Formula  Space group  Functional  Minimum nearest-neighbour distance [angstrom]
Sr2Nb2O7  C2/m, #12  HSE06  1.821
Zr3Cr2N5  C2/m, #12  PBEsol  2.071
MnFeS3  P21/m, #11  PBEsol  2.165
La2PdIn2  C2/m  r²SCAN  2.731